Simulation summary

We ran r2SCAN+rVV10 on Mo(CO)6/Ge(100)-(2×1)-H (one H bonded to each dimer atom) (coverage 0.78 per nm², intact) (remark: not checked against measurements) and found that its adsorption energy (negative if bound) is -0.45 eV.

When ZnEt2 adsorbed on aminated monoclinic HfO2(001), with 3.8 bridging NH2 and 3.8 bridging OH per nm² (coverage 0.95 per nm², intact) is calculated with r2SCAN+rVV10 (remark: not checked against measurements; the surface is metastable, as it has a lower form), the adsorption energy (negative if bound) is -1.14 eV.

When Zr(OiPr)4 adsorbed on α-cristobalite SiO2(101) with 4.9 single silanols per nm² (coverage 0.61 per nm², intact) is calculated with HSE06-D3//r2SCAN+rVV10 (remark: the same calculation in r2SCAN+rVV10 missed its lab check; counts from the monomer, though the vapour can be largely dimers; at best metastable, as a reacted form is lower in r2SCAN+rVV10), the adsorption energy (negative if bound) is -1.62 eV.

We ran vdW-DF2 on pyridine on clean Pt(111) (coverage 0.94 per nm², intact) (remark: the same calculation in r2SCAN+rVV10 missed its lab check) and found that its adsorption energy (negative if bound) is -1.04 eV.

When Si2H6 adsorbed on hydroxylated α-Al2O3(0001) with 15.3 × 10¹⁴ bridging OH per cm² (coverage 0.73 per nm², intact) is calculated with ωB97M-V//r2SCAN+rVV10 (remark: not checked against measurements), the adsorption energy (negative if bound) is -0.44 eV.

When SiHCl3/hydroxylated m-ZrO2(-111), bridging OH density 4.5 nm⁻² (coverage 0.75 per nm², intact) is calculated with r2SCAN+rVV10 (remark: not checked against measurements; at best metastable, as a reacted form is lower in r2SCAN+rVV10; a bond of the surface opens), the adsorption energy (negative if bound) is -2.16 eV.

When SiMe3(NEt2) adsorbed on Si(100)-(2×1), with one Cl on each dimer atom (coverage 0.85 per nm², intact) is calculated with rev-vdW-DF2//r2SCAN+rVV10 (remark: not checked against measurements; the gap nearly closes, so it's sensitive to the cell and method), the adsorption energy (negative if bound) is -0.49 eV.

When cyclic C(CH3)CH2CH2CH2CH adsorbed on the Ru(0001) surface is calculated with rev-vdW-DF2 (remark: this method missed its lab check), the adsorption energy (negative if bound) is -1.52 eV and the formation energy (against CH4(g) and H2(g)) is 3.72 eV.

We ran RPBE//rev-vdW-DF2 on MoOCl4 adsorbed on Si-terminated tetragonal MoSi2(112) (remark: the same calculation in rev-vdW-DF2 missed its lab check; the surface itself rearranges) and found that its adsorption energy (negative if bound) is -1.55 eV and its formation energy (against Mo(s), HCl(g), H2O(g) and H2(g)) is -2.23 eV.

When N2H4 adsorbed on the Mo(110) surface precovered with 7.1 × 10^14 F atoms/cm² (1.12 nm² cell) is calculated with optB88-vdW//rev-vdW-DF2 (remark: the same calculation in rev-vdW-DF2 missed its lab check on clean surfaces; the layer rearranges into a higher form than its reference, and a lower one may exist), the adsorption energy (negative if bound) is -1.82 eV and the change in adsorption energy from the clean surface (positive if weaker) is -0.11 eV.

We ran r2SCAN+rVV10 on HfCp(NMe2)3 adsorbed on bare anatase TiO2(101) (coverage 0.52 per nm², intact) (remark: not checked against measurements; the gap nearly closes, so it's sensitive to the cell and method) and found that its adsorption energy (negative if bound) is -1.59 eV.

We ran vdW-DF2 on SiCl3 adsorbed on bare Cu(111) (coverage 1.14 per nm², intact) (remark: the same calculation in r2SCAN+rVV10 missed its lab check) and found that its adsorption energy (negative if bound) is -1.79 eV.